First-principles data

We ran r2SCAN+U shifted to the HSE06 gap on monoclinic MgNi₂(SeO₃)₂Cl₂ (C2/m) and found that its direct absorption onset at α = 1 μm⁻¹ is 4.74 eV, its theoretical absorption threshold measured from the band-gap energy is 0.13 eV, its direct absorption onset at α = 10 μm⁻¹ is 5.05 eV, its coefficient of direct absorption for 589 nm light is 0.00 per μm and its maximum theoretical PV efficiency for a 0.5-micrometer-thick absorber (direct absorption only) is 0.0 %.
When monoclinic Pb₂NbO₂(SeO₃)₂Cl (P2₁) is calculated with r2SCAN shifted to the HSE06 gap, the direct absorption onset at α = 1 μm⁻¹ is 4.25 eV, the theoretical absorption threshold measured from the band-gap energy is 0.66 eV, the direct absorption onset at α = 10 μm⁻¹ is 4.92 eV, the coefficient of direct absorption for 589 nm light is 0.00 per μm and the maximum theoretical PV efficiency for a 0.5-micrometer-thick absorber (direct absorption only) is 0.1 %.